Relaxed structures from a DFT study of interstitial Ti in HfZrO4 (P-1)

They can include metastable forms and reference structures, such as a clean host or a free molecule. Learned potentials proposed many of the starting structures, and made any amorphous part.

A periodic cell (Hf12O48TiZr12, charge -2), relaxed in r2SCAN with forces of up to 0.36 eV/Å left:
73
Lattice="-6.0065 5.1987 -5.2178 -6.0416 -5.2094 -5.2139 -3.3502 0.0228 10.493" pbc="T T T"
O -8.528 -0.867 -7.007
Zr -10.26 0.2 -6.722
Hf -7.378 2.833 -6.35
Hf -7.341 -2.381 -6.283
O -9.167 1.806 -6.076
O -10.903 -1.274 -5.306
O -6.529 1.365 -5.227
O -6.313 -3.983 -5.098
O -11.408 1.273 -5.073
O -8.056 -1.741 -4.406
O -8.155 3.51 -4.417
Hf -9.789 -2.791 -4.109
Hf -9.837 2.391 -4.122
Zr -12.037 -0.232 -3.664
Zr -6.795 -0.152 -3.748
O -8.642 0.918 -3.43
O -5.186 -1.321 -2.787
O -10.438 -1.355 -2.709
O -5.374 3.836 -2.688
O -5.858 -3.825 -2.476
O -10.952 1.381 -2.476
O -5.829 1.363 -2.454
O -7.581 -0.867 -1.804
O -2.472 -0.796 -1.777
O -7.656 4.32 -1.764
O -12.74 -0.894 -1.738
Zr -9.34 0.23 -1.532
Zr -4.202 0.249 -1.496
Zr -14.494 0.197 -1.439
Hf -6.462 -2.365 -1.073
Hf -6.457 2.834 -1.052
O -8.142 -3.454 -0.773
O -8.148 1.725 -0.792
O -3.023 1.768 -0.782
O -10.034 -1.268 -0.113
O -4.912 -1.241 -0.097
O -10.49 1.253 0.078
O -5.338 1.3 0.155
O -12.4 -1.779 0.832
O -7.204 -1.711 0.838
O -7.179 3.462 0.84
Hf -8.89 -2.807 1.136
Hf -8.968 2.412 1.092
Zr -11.216 -0.245 1.484
Zr -0.924 -0.244 1.542
Zr -6.042 -0.174 1.563
O -7.753 -4.342 1.838
O -12.987 0.733 1.809
O -7.782 0.902 1.785
O -2.649 0.896 1.843
O -9.662 -1.368 2.477
O -4.487 -1.32 2.544
O -10.265 1.441 2.631
O -9.422 3.809 2.6
O -9.99 -3.808 2.819
O -4.984 1.365 2.769
O -6.893 -0.895 3.514
Zr -8.705 0.249 3.569
Zr -3.387 0.239 3.763
Hf -5.566 -2.345 4.214
Hf -5.572 2.792 4.21
O -7.288 -3.48 4.471
O -7.288 1.637 4.503
O -9.045 -1.329 5.138
O -3.867 -1.316 5.147
O -9.14 3.941 5.191
O -4.343 1.366 5.392
Ti -7.266 -0.228 5.564
O -6.241 -1.923 6.196
Hf -8.156 2.33 6.317
Hf -8.07 -2.901 6.363
Zr -4.992 -0.173 6.812
O -6.738 1.001 7.124

A periodic cell (Hf12O48TiZr12, charge -1, atomic moments summing to 0.8 μB), relaxed in r2SCAN with forces of up to 0.47 eV/Å left:
73
Lattice="-6.0065 5.1987 -5.2178 -6.0416 -5.2094 -5.2139 -3.3502 0.0228 10.493" pbc="T T T"
O -8.525 -0.868 -7.013
Zr -10.263 0.201 -6.724
Hf -7.346 -2.381 -6.28
Hf -7.383 2.827 -6.345
O -9.159 1.801 -6.075
O -10.909 -1.277 -5.306
O -6.503 1.366 -5.233
O -6.303 -3.975 -5.104
O -11.407 1.271 -5.077
O -8.054 -1.739 -4.407
O -8.144 3.502 -4.415
Hf -4.807 2.325 -4.164
Hf -9.788 -2.789 -4.109
Hf -9.828 2.386 -4.125
Zr -12.046 -0.234 -3.674
Zr -6.793 -0.155 -3.746
O -8.639 0.909 -3.428
O -5.184 -1.315 -2.782
O -10.445 -1.358 -2.707
O -5.371 3.845 -2.692
O -5.856 -3.821 -2.477
O -10.955 1.358 -2.481
O -5.834 1.368 -2.454
O -12.757 -0.907 -1.754
O -7.576 -0.868 -1.797
O -2.481 -0.797 -1.763
O -7.652 4.326 -1.768
Zr -9.331 0.216 -1.536
Zr -4.218 0.256 -1.483
Zr -14.492 0.198 -1.444
Hf -6.456 -2.366 -1.065
Hf -6.456 2.833 -1.056
O -8.152 -3.451 -0.775
O -8.161 1.736 -0.796
O -3.025 1.767 -0.777
O -10.036 -1.285 -0.112
O -4.914 -1.242 -0.09
O -10.494 1.245 0.077
O -5.345 1.301 0.162
O -12.407 -1.763 0.82
O -7.203 3.473 0.824
O -7.208 -1.716 0.856
Hf -8.909 -2.812 1.123
Hf -8.964 2.41 1.074
Zr -11.223 -0.248 1.49
Zr -0.916 -0.237 1.526
Zr -6.033 -0.179 1.568
O -7.761 -4.338 1.832
O -12.975 0.753 1.812
O -7.776 0.91 1.797
O -2.638 0.894 1.836
O -9.64 -1.361 2.482
O -4.481 -1.336 2.539
O -10.23 1.432 2.634
O -9.448 3.815 2.584
O -10.004 -3.814 2.811
O -4.957 1.357 2.781
O -6.824 -0.869 3.557
Zr -8.697 0.249 3.585
Zr -3.348 0.24 3.75
Hf -5.564 -2.407 4.18
Hf -5.569 2.807 4.199
O -7.286 -3.485 4.465
O -7.275 1.617 4.526
O -9.04 -1.325 5.136
O -3.957 -1.294 5.131
O -9.138 3.943 5.181
O -4.388 1.324 5.374
Ti -7.263 -0.197 5.588
O -6.244 -1.907 6.174
Hf -8.071 -2.892 6.368
Zr -5.006 -0.168 6.86
O -6.745 1.023 7.144

A periodic cell (Hf12O48TiZr12, charge -1, atomic moments summing to 0.8 μB), relaxed in r2SCAN with forces of up to 0.25 eV/Å left:
73
Lattice="-6.0065 5.1987 -5.2178 -6.0416 -5.2094 -5.2139 -3.3502 0.0228 10.493" pbc="T T T"
O -8.537 -0.887 -7.01
Zr -10.271 0.223 -6.757
Hf -7.377 -2.414 -6.329
O -8.939 1.723 -6.059
Hf -7.134 2.827 -6.11
O -10.927 -1.268 -5.287
O -6.381 -3.958 -5.152
O -11.351 1.305 -5.11
O -6.189 1.266 -5.032
O -8.129 -1.758 -4.402
O -8.069 3.478 -4.359
Hf -9.842 -2.819 -4.108
Hf -9.813 2.418 -4.128
Zr -12.038 -0.218 -3.66
Zr -6.961 -0.223 -3.687
O -8.668 0.899 -3.406
O -10.442 -1.352 -2.696
O -5.431 -1.332 -2.724
O -5.308 3.81 -2.641
O -5.931 -3.863 -2.492
O -10.954 1.394 -2.462
O -5.818 1.342 -2.441
O -2.496 -1.019 -1.826
O -7.68 -0.856 -1.761
O -12.684 -0.804 -1.698
O -7.629 4.328 -1.749
Zr -4.234 0.205 -1.524
Zr -9.389 0.252 -1.464
Zr -14.48 0.244 -1.445
Hf -6.476 -2.37 -1.075
Hf -6.466 2.819 -1.027
O -8.167 -3.457 -0.781
O -3.066 1.723 -0.809
O -8.213 1.753 -0.752
O -4.874 -1.276 -0.114
O -10.005 -1.241 -0.074
O -5.38 1.284 0.143
O -10.607 1.352 0.214
O -7.206 -1.723 0.824
O -12.272 -1.854 0.899
O -7.21 3.494 0.855
Hf -8.935 -2.817 1.12
Hf -8.998 2.46 1.161
Zr -6.057 -0.189 1.539
Zr -11.135 -0.267 1.584
Zr -0.855 -0.198 1.579
O -13.018 0.717 1.697
O -7.747 -4.299 1.832
O -7.809 0.892 1.828
O -2.638 0.877 1.812
Ti -11.944 2.38 2.373
O -4.455 -1.334 2.497
O -9.522 -1.391 2.564
O -10.085 -3.835 2.746
O -4.949 1.376 2.745
O -9.313 3.896 2.684
O -10.138 1.361 2.803
O -6.747 -0.821 3.451
Zr -8.497 0.248 3.73
Zr -3.348 0.249 3.725
Hf -5.606 -2.344 4.154
Hf -5.557 2.819 4.186
O -7.339 -3.375 4.425
O -7.282 1.771 4.47
O -3.995 -1.262 5.119
O -9.216 -1.246 5.139
O -4.423 1.294 5.334
O -8.983 3.999 5.3
O -6.475 -1.637 6.016
Hf -8.199 -2.778 6.287
Hf -7.954 2.374 6.431
Zr -5.031 -0.26 6.819
O -6.837 0.836 7.105

A periodic cell (Hf12O48TiZr12, charge -2), relaxed in r2SCAN with forces of up to 0.38 eV/Å left:
73
Lattice="-6.0065 5.1987 -5.2178 -6.0416 -5.2094 -5.2139 -3.3502 0.0228 10.493" pbc="T T T"
O -8.57 -0.886 -6.974
Zr -10.307 0.223 -6.665
Hf -7.372 -2.373 -6.261
Hf -7.356 2.821 -6.263
O -9.025 1.738 -5.974
O -10.801 -1.326 -5.288
O -6.254 -3.911 -5.052
O -6.282 1.269 -5.064
O -11.274 1.345 -5.037
O -8.101 -1.744 -4.372
O -8.09 3.484 -4.362
Hf -9.885 -2.798 -4.119
Hf -9.784 2.388 -4.068
Zr -6.914 -0.237 -3.654
Zr -11.92 -0.187 -3.607
O -8.634 0.855 -3.373
O -5.31 -1.356 -2.701
O -5.365 3.875 -2.673
O -10.335 -1.407 -2.609
O -5.824 1.375 -2.469
O -5.898 -3.849 -2.435
O -10.872 1.397 -2.396
O -2.432 -0.873 -1.802
O -7.62 -0.904 -1.737
O -12.739 -0.781 -1.705
O -7.755 4.307 -1.682
Zr -4.207 0.226 -1.528
Zr -9.375 0.192 -1.439
Zr -14.474 0.264 -1.432
Hf -6.49 -2.421 -0.995
Hf -6.452 2.841 -1.003
O -3.018 1.721 -0.784
O -8.194 -3.589 -0.683
O -8.166 1.708 -0.745
O -4.902 -1.277 -0.109
O -10.058 -1.267 -0.019
O -5.357 1.246 0.082
O -10.545 1.239 0.181
Ti -8.185 4.951 0.417
O -7.273 -1.769 0.833
O -12.422 -1.672 0.867
O -7.101 3.261 0.981
Hf -9.069 -2.873 1.114
Hf -8.941 2.296 1.142
Zr -6.089 -0.242 1.49
Zr -11.196 -0.23 1.603
Zr -0.915 -0.173 1.571
O -7.858 0.735 1.819
O -2.648 0.908 1.799
O -7.648 -4.184 1.93
O -12.915 0.913 1.916
O -9.356 3.948 2.426
O -4.535 -1.359 2.481
O -9.639 -1.337 2.597
O -5.13 1.431 2.641
O -10.095 -3.814 2.833
O -10.083 1.424 2.806
O -6.761 -0.849 3.488
Zr -3.564 0.25 3.586
Zr -8.485 0.225 3.774
Hf -5.6 2.853 4.145
Hf -5.569 -2.354 4.214
O -7.386 1.824 4.429
O -7.288 -3.422 4.513
O -3.931 -1.334 5.124
O -9.13 -1.252 5.194
O -9.149 3.972 5.174
O -4.746 1.394 5.271
O -6.283 -1.713 6.092
Hf -8.012 -2.768 6.389
Hf -8.057 2.411 6.377
Zr -5.011 -0.126 6.744
O -6.863 0.944 7.075

A periodic cell (Hf12O48TiZr12, charge -2), relaxed in r2SCAN with forces of up to 0.22 eV/Å left:
73
Lattice="-6.0065 5.1987 -5.2178 -6.0416 -5.2094 -5.2139 -3.3502 0.0228 10.493" pbc="T T T"
O -8.534 -0.883 -7.017
Zr -10.268 0.295 -6.804
Hf -7.383 -2.414 -6.333
Hf -7.121 2.83 -6.103
O -8.878 1.71 -6.024
O -10.933 -1.255 -5.282
O -6.394 -3.955 -5.16
O -11.351 1.323 -5.11
O -6.169 1.265 -5.025
O -8.14 -1.759 -4.409
O -8.065 3.476 -4.35
Hf -4.862 -2.8 -4.164
Hf -9.852 -2.817 -4.121
Hf -9.805 2.422 -4.129
Zr -12.029 -0.215 -3.664
Zr -6.979 -0.216 -3.7
O -8.676 0.905 -3.388
O -10.439 -1.351 -2.696
O -5.486 -1.297 -2.739
O -5.312 3.815 -2.641
O -6.02 -3.862 -2.517
O -10.961 1.395 -2.455
O -5.816 1.356 -2.443
O -2.472 -0.999 -1.8
O -7.695 -0.855 -1.757
O -12.672 -0.797 -1.693
O -7.636 4.325 -1.747
Zr -4.227 0.175 -1.538
Zr -9.387 0.253 -1.453
Zr -14.485 0.251 -1.44
Hf -6.455 -2.372 -1.087
Hf -6.452 2.829 -1.028
O -8.166 -3.457 -0.786
O -3.077 1.728 -0.824
O -8.21 1.757 -0.748
O -4.862 -1.276 -0.105
O -10.004 -1.245 -0.071
O -5.384 1.281 0.143
O -10.609 1.349 0.223
O -7.202 -1.723 0.819
O -12.262 -1.873 0.908
O -7.209 3.498 0.859
Hf -8.932 -2.823 1.111
Hf -8.998 2.464 1.163
Zr -6.056 -0.19 1.538
Zr -11.136 -0.279 1.595
Zr -0.847 -0.198 1.57
O -13.027 0.708 1.652
O -7.744 -4.297 1.83
O -7.809 0.887 1.823
O -2.663 0.867 1.798
Ti -11.931 2.333 2.384
O -4.455 -1.338 2.501
O -9.507 -1.399 2.562
O -10.087 -3.833 2.736
O -4.958 1.381 2.744
O -9.277 3.891 2.686
O -10.127 1.36 2.806
O -6.74 -0.816 3.457
Zr -8.499 0.248 3.732
Zr -3.345 0.251 3.717
Hf -5.62 -2.349 4.166
Hf -5.559 2.818 4.189
O -7.349 -3.365 4.427
O -7.276 1.77 4.469
O -3.998 -1.265 5.118
O -9.229 -1.244 5.132
O -4.419 1.285 5.331
O -8.956 4.002 5.302
O -6.481 -1.659 6.038
Hf -7.955 2.37 6.443
Zr -5.023 -0.281 6.836
O -6.844 0.811 7.091

A periodic cell (Hf12O48TiZr12, charge +4), relaxed in r2SCAN with forces of up to 0.25 eV/Å left:
73
Lattice="-6.0065 5.1987 -5.2178 -6.0416 -5.2094 -5.2139 -3.3502 0.0228 10.493" pbc="T T T"
O -8.494 -0.782 -6.997
Zr -10.301 0.185 -6.699
Hf -7.439 2.794 -6.302
Hf -7.437 -2.338 -6.246
O -9.111 1.788 -6.1
O -10.939 -1.252 -5.291
O -6.359 -3.873 -5.169
O -11.38 1.287 -5.081
O -6.26 1.352 -5.087
O -8.15 -1.715 -4.382
O -8.007 3.457 -4.434
Hf -9.866 -2.803 -4.11
Hf -4.826 -2.708 -4.119
Hf -9.824 2.423 -4.114
Hf -4.763 2.292 -4.041
Zr -12.022 -0.171 -3.672
Zr -6.971 -0.187 -3.66
O -8.682 0.903 -3.408
O -10.521 -1.35 -2.673
O -5.36 -1.328 -2.679
O -5.3 3.846 -2.704
O -5.806 -3.836 -2.513
O -10.985 1.359 -2.461
O -5.853 1.358 -2.454
O -7.664 -0.856 -1.766
O -2.466 -0.802 -1.796
O -7.607 4.356 -1.761
O -12.753 -0.783 -1.584
Zr -9.37 0.237 -1.48
Zr -4.25 0.226 -1.461
Hf -6.473 -2.366 -1.065
Hf -6.462 2.821 -1.039
O -8.2 -3.448 -0.81
O -8.199 1.778 -0.76
O -3.105 1.807 -0.819
O -4.883 -1.264 -0.081
O -10.027 -1.274 -0.038
O -5.394 1.294 0.144
Ti -13.218 -0.234 0.167
O -10.525 1.248 0.178
O -7.212 -1.725 0.816
O -12.314 -1.651 0.908
O -7.2 3.505 0.897
Hf -8.937 -2.749 1.02
Hf -8.885 2.421 1.105
Zr -6.03 -0.214 1.54
Zr -0.955 -0.156 1.569
Zr -10.846 -0.161 1.747
O -12.915 0.796 1.724
O -7.811 -4.276 1.825
O -2.659 0.876 1.798
O -7.774 0.873 1.859
O -4.433 -1.361 2.526
O -9.599 3.894 2.515
O -10.273 -3.707 2.628
O -9.463 -1.351 2.618
O -4.939 1.348 2.733
O -10.015 1.402 2.814
Zr -8.876 -4.838 3.42
O -6.727 -0.887 3.505
Zr -3.354 0.199 3.729
Zr -8.38 0.267 3.82
Hf -5.482 2.737 4.134
Hf -5.573 -2.41 4.166
O -7.331 -3.66 4.526
O -7.249 1.81 4.52
O -4.06 -1.3 5.138
O -9.155 -1.215 5.212
O -8.859 4.151 5.216
O -4.494 1.273 5.311
O -6.396 -1.796 6.064
Zr -5.262 -0.234 6.688
O -6.938 0.852 7.043

A periodic cell (Hf12O48TiZr12, charge +2), relaxed in r2SCAN with forces of up to 0.16 eV/Å left:
73
Lattice="-6.0065 5.1987 -5.2178 -6.0416 -5.2094 -5.2139 -3.3502 0.0228 10.493" pbc="T T T"
O -8.537 -0.827 -6.997
Zr -10.333 0.101 -6.703
Hf -7.404 -2.368 -6.325
O -9.111 1.8 -6.086
Hf -7.12 2.859 -6.138
O -10.928 -1.301 -5.285
O -6.361 -3.956 -5.173
O -11.359 1.27 -5.095
O -6.204 1.279 -5.099
O -8.082 -1.762 -4.387
O -8.046 3.433 -4.37
Hf -9.822 -2.809 -4.101
Hf -9.824 2.416 -4.096
Zr -12.047 -0.212 -3.669
Zr -6.913 -0.211 -3.681
O -8.635 0.868 -3.46
O -5.188 -1.406 -2.692
O -10.44 -1.339 -2.696
O -5.295 3.829 -2.676
O -5.858 -3.863 -2.506
O -5.792 1.346 -2.486
O -10.928 1.383 -2.48
O -2.454 -0.859 -1.762
O -7.565 -0.844 -1.779
O -7.598 4.349 -1.751
O -12.729 -0.814 -1.734
Zr -9.35 0.224 -1.505
Zr -4.244 0.244 -1.482
Zr -14.472 0.254 -1.497
Hf -6.44 -2.388 -1.053
Hf -6.461 2.797 -1.053
O -8.17 -3.421 -0.792
O -8.186 1.763 -0.791
O -3.072 1.784 -0.826
O -4.863 -1.261 -0.072
O -9.993 -1.243 -0.086
O -10.504 1.306 0.119
O -5.374 1.285 0.141
O -7.179 -1.719 0.847
O -7.192 3.462 0.848
O -12.283 -1.767 0.884
Hf -8.903 -2.755 1.106
Hf -8.921 2.435 1.099
Zr -11.124 -0.209 1.535
Zr -6.018 -0.182 1.556
Zr -0.886 -0.202 1.558
O -7.765 -4.305 1.808
O -12.923 0.855 1.795
O -7.818 0.883 1.84
O -2.631 0.863 1.794
O -9.569 -1.31 2.547
O -4.44 -1.337 2.531
O -9.5 3.903 2.567
O -10.071 -3.792 2.734
O -4.927 1.382 2.749
O -10.234 1.459 2.729
Ti -12.296 2.597 2.656
O -6.729 -0.817 3.517
Zr -8.449 0.239 3.739
Zr -3.317 0.257 3.723
Hf -5.541 -2.373 4.149
Hf -5.545 2.85 4.155
O -7.313 -3.384 4.427
O -7.292 1.807 4.439
O -9.159 -1.245 5.154
O -4.004 -1.227 5.152
O -8.989 4.009 5.237
O -4.436 1.34 5.337
O -6.261 -1.748 6.137
Hf -8.218 -2.811 6.218
Hf -7.953 2.406 6.387
Zr -5.03 -0.058 6.76
O -6.825 0.864 7.057

A periodic cell (Hf12O48TiZr12, charge +3, atomic moments summing to 0.9 μB), relaxed in r2SCAN with forces of up to 0.27 eV/Å left:
73
Lattice="-6.0065 5.1987 -5.2178 -6.0416 -5.2094 -5.2139 -3.3502 0.0228 10.493" pbc="T T T"
O -8.548 -0.839 -7.025
Zr -10.325 0.12 -6.696
Hf -7.424 -2.371 -6.337
O -9.085 1.827 -6.127
Hf -7.065 2.883 -6.038
O -10.921 -1.296 -5.287
O -6.357 -3.942 -5.169
O -11.344 1.277 -5.104
O -6.2 1.288 -5.079
O -8.094 -1.758 -4.406
O -8.05 3.457 -4.364
Hf -9.831 -2.811 -4.103
Hf -9.838 2.426 -4.102
Zr -12.035 -0.209 -3.674
Zr -6.939 -0.212 -3.678
O -8.65 0.883 -3.467
O -5.264 -1.405 -2.727
O -10.446 -1.339 -2.699
O -5.289 3.835 -2.666
O -5.845 -3.858 -2.518
O -5.782 1.338 -2.477
O -10.941 1.39 -2.479
O -2.475 -0.96 -1.8
O -7.595 -0.841 -1.78
O -12.734 -0.819 -1.739
O -7.601 4.353 -1.742
Zr -9.359 0.232 -1.506
Zr -4.245 0.224 -1.486
Zr -14.453 0.267 -1.505
Hf -6.451 -2.379 -1.065
Hf -6.452 2.797 -1.057
O -8.167 -3.429 -0.79
O -3.066 1.745 -0.823
O -8.191 1.771 -0.793
O -4.868 -1.264 -0.087
O -9.998 -1.249 -0.094
O -10.517 1.307 0.14
O -5.375 1.283 0.139
O -7.179 -1.713 0.839
O -7.184 3.467 0.845
O -12.288 -1.761 0.88
Hf -8.891 -2.76 1.095
Hf -8.896 2.443 1.087
Zr -11.106 -0.26 1.512
Zr -6.021 -0.179 1.55
Zr -0.891 -0.179 1.595
O -7.76 -4.302 1.812
O -12.91 0.917 1.82
O -7.83 0.884 1.848
O -2.63 0.875 1.81
O -9.572 -1.305 2.531
O -4.446 -1.335 2.525
Ti -12.054 2.492 2.594
O -9.524 3.886 2.582
O -10.071 -3.798 2.737
O -4.936 1.379 2.746
O -10.263 1.474 2.738
O -6.731 -0.821 3.524
Zr -8.429 0.236 3.743
Zr -3.327 0.256 3.728
Hf -5.545 -2.378 4.15
Hf -5.548 2.843 4.143
O -7.32 -3.383 4.448
O -7.301 1.809 4.454
O -9.173 -1.246 5.138
O -4.027 -1.232 5.161
O -4.439 1.342 5.336
O -8.977 4.032 5.268
Hf -8.273 -2.786 6.206
O -6.309 -1.75 6.16
Hf -7.937 2.398 6.421
Zr -5.027 -0.053 6.762
O -6.812 0.863 7.075

A periodic cell (Hf12O48TiZr12, charge +3, atomic moments summing to 0.9 μB), relaxed in r2SCAN with forces of up to 0.15 eV/Å left:
73
Lattice="-6.0065 5.1987 -5.2178 -6.0416 -5.2094 -5.2139 -3.3502 0.0228 10.493" pbc="T T T"
O -8.509 -0.808 -6.983
Zr -10.301 0.206 -6.697
Hf -7.4 2.8 -6.289
Hf -7.416 -2.355 -6.248
O -9.092 1.782 -6.077
O -10.943 -1.252 -5.288
O -6.332 -3.887 -5.145
O -11.386 1.288 -5.085
O -6.255 1.339 -5.093
O -8.134 -1.722 -4.372
O -8.023 3.456 -4.419
Hf -9.851 -2.808 -4.105
Hf -4.816 -2.691 -4.112
Hf -9.824 2.423 -4.121
Hf -4.73 2.352 -4.074
Zr -12.034 -0.181 -3.678
Zr -6.964 -0.172 -3.664
O -8.688 0.897 -3.41
O -10.508 -1.356 -2.673
O -5.365 -1.315 -2.681
O -5.302 3.86 -2.684
O -5.824 -3.82 -2.497
O -10.989 1.367 -2.473
O -5.851 1.378 -2.462
O -7.662 -0.841 -1.755
O -2.473 -0.81 -1.779
O -7.608 4.352 -1.756
O -12.735 -0.782 -1.636
Zr -9.389 0.228 -1.485
Zr -4.249 0.236 -1.475
Hf -6.487 -2.362 -1.061
Hf -6.466 2.819 -1.038
O -8.21 -3.44 -0.806
O -8.226 1.777 -0.767
O -3.092 1.799 -0.809
O -4.892 -1.26 -0.087
O -10.021 -1.283 -0.034
Ti -13.103 -0.102 0.102
O -5.39 1.296 0.143
O -10.588 1.228 0.161
O -7.209 -1.746 0.839
O -12.329 -1.709 0.909
O -7.207 3.476 0.898
Hf -8.939 -2.776 1.056
Hf -8.908 2.409 1.105
Zr -6.034 -0.209 1.537
Zr -0.919 -0.175 1.557
Zr -10.909 -0.205 1.738
O -7.834 -4.333 1.8
O -12.931 0.852 1.757
O -7.787 0.862 1.837
O -2.643 0.872 1.798
O -4.434 -1.353 2.519
O -9.611 3.866 2.521
O -9.478 -1.363 2.618
O -10.245 -3.738 2.672
O -4.932 1.348 2.735
O -10.036 1.382 2.803
Zr -8.824 -4.898 3.498
O -6.723 -0.854 3.497
Zr -3.344 0.203 3.724
Zr -8.404 0.267 3.804
Hf -5.577 -2.382 4.154
Hf -5.49 2.737 4.151
O -7.346 -3.532 4.459
O -7.261 1.808 4.478
O -4.05 -1.297 5.139
O -9.158 -1.213 5.209
O -8.893 4.083 5.22
O -4.491 1.271 5.322
O -6.389 -1.768 6.067
Zr -5.248 -0.222 6.712
O -6.938 0.854 7.04

A periodic cell (Hf24O96TiZr24, charge -2), relaxed in r2SCAN:
145
Lattice="4.2063 -10.4216 -5.2528 -4.2767 -10.3946 5.2606 -6.9153 -0.0147 -10.4522" pbc="T T T"
Zr -3.615 -10.703 -14.176
O -2.519 -9.084 -12.968
O -4.353 -11.357 -12.265
O -4.256 -6.107 -12.292
Zr -0.925 -10.246 -11.983
Hf -3.145 -7.61 -11.565
Hf -3.176 -12.866 -11.51
O -4.859 -8.687 -11.259
O -4.875 -14.013 -11.209
O -6.645 -16.981 -10.583
O -6.736 -11.674 -10.571
O -1.598 -11.71 -10.58
O -6.701 -6.498 -10.558
O -6.677 -1.335 -10.564
O -2.063 -9.161 -10.358
Ti -4.85 -15.885 -10.163
O -3.951 -12.178 -9.67
O -3.9 -6.961 -9.658
Hf -5.66 -18.565 -9.359
Hf -5.74 -13.305 -9.406
Hf -0.499 -8.053 -9.4
Hf -5.63 -8.021 -9.352
Hf -5.604 -2.857 -9.358
Zr -7.743 -15.786 -8.983
Zr -2.751 -10.677 -8.962
Zr -2.576 -15.842 -8.912
Zr -7.849 -10.642 -8.922
Zr -7.865 -5.426 -8.904
Zr -2.705 -5.447 -8.938
O 0.687 -9.558 -8.699
O -4.461 -9.543 -8.666
O -4.329 -14.661 -8.596
O -4.449 -4.366 -8.645
O -6.141 -16.964 -8.013
O -1.135 -11.755 -7.981
O -1.119 -6.587 -7.983
O -6.3 -11.776 -7.937
O -6.285 -6.556 -7.922
O -6.241 -1.403 -7.937
O -6.771 -14.267 -7.697
O -1.558 -14.228 -7.726
O -1.62 -9.069 -7.742
O -6.751 -9.041 -7.707
O -6.786 -3.881 -7.709
O 1.696 -11.304 -7.053
O -3.389 -16.476 -6.984
O -8.591 -11.32 -7.005
O -3.452 -11.309 -7.041
O -8.688 -6.115 -6.958
O -3.416 -6.103 -7.024
Zr -0.033 -10.192 -6.782
Zr -5.137 -15.4 -6.735
Zr -5.182 -10.2 -6.747
Zr -5.181 -5.001 -6.708
Hf -2.279 -18.028 -6.327
Hf -7.396 -12.812 -6.298
Hf -2.267 -12.805 -6.34
Hf -2.253 -7.61 -6.319
Hf -7.367 -7.57 -6.243
O -4.022 -19.096 -6.052
O 1.17 -8.674 -6.075
O -9.113 -13.902 -5.994
O -3.973 -13.875 -6.02
O -9.094 -8.716 -5.999
O -3.944 -8.716 -6.037
O -3.913 -3.48 -6.037
O -0.707 -11.692 -5.376
O -0.658 -6.494 -5.361
O -5.852 -16.908 -5.34
O -0.719 -16.902 -5.34
O -5.827 -11.715 -5.328
O -5.663 -6.556 -5.31
O -1.186 -14.354 -5.175
O -6.295 -14.355 -5.099
O -6.282 -9.175 -5.107
O -1.13 -9.137 -5.126
O -6.157 -3.868 -5.087
O -1.143 -3.944 -5.112
O 2.095 -12.153 -4.466
O 2.178 -6.961 -4.464
O -3.055 -17.391 -4.427
O -8.14 -12.198 -4.384
O -3.007 -12.162 -4.417
O -2.958 -6.988 -4.407
O -2.954 -1.747 -4.417
O -8.049 -7.156 -4.271
Hf 0.348 -13.202 -4.2
Hf 0.458 -8.016 -4.165
Hf -4.736 -13.232 -4.132
Hf -4.725 -8.037 -4.127
Hf -4.661 -2.811 -4.119
Zr -1.88 -15.843 -3.76
Zr -6.953 -10.662 -3.687
Zr -1.826 -10.614 -3.72
Zr -1.789 -5.449 -3.716
O -3.625 -14.79 -3.466
O 1.521 -14.711 -3.499
O -8.728 -9.669 -3.409
O -3.558 -9.553 -3.435
O 1.6 -9.537 -3.439
O -3.521 -4.369 -3.443
O -0.34 -17.025 -2.774
O -0.222 -11.725 -2.759
O -5.362 -11.781 -2.714
O -0.185 -6.57 -2.743
O -0.925 -14.148 -2.645
O -5.224 -6.646 -2.646
O -0.763 -19.489 -2.497
O -5.885 -14.264 -2.481
O -5.889 -9.093 -2.485
O -0.715 -9.041 -2.5
O -0.696 -3.866 -2.499
O -2.555 -16.461 -1.792
O -2.554 -11.225 -1.811
O -2.48 -6.065 -1.774
Zr 0.609 -15.383 -1.706
O -7.664 -11.296 -1.749
Zr 0.916 -4.997 -1.556
Zr -4.288 -15.387 -1.507
Zr -4.283 -10.182 -1.51
Zr 0.86 -10.189 -1.522
Zr -4.245 -5.001 -1.506
Hf -1.383 -17.998 -1.068
Hf -6.493 -12.811 -1.058
Hf -1.397 -12.76 -1.131
Hf -1.346 -7.592 -1.079
Hf -1.334 -2.407 -1.098
O -3.175 -13.801 -0.851
O -3.079 -8.66 -0.798
O -3.066 -3.449 -0.827
O -4.939 -11.664 -0.093
O -0.553 -14.241 -0.003
O -0.335 -19.612 0.106
O -5.401 -9.121 0.134
O -0.27 -9.116 0.124
O -0.259 -3.944 0.117
O -2.165 -12.086 0.792
O -2.123 -6.939 0.825
Hf -3.829 -13.224 1.096
Hf -3.835 -8.029 1.099
Zr -6.05 -10.622 1.549
O -2.656 -14.693 1.814
O -2.662 -9.521 1.822
O -4.483 -11.771 2.524
Zr -3.389 -10.193 3.731
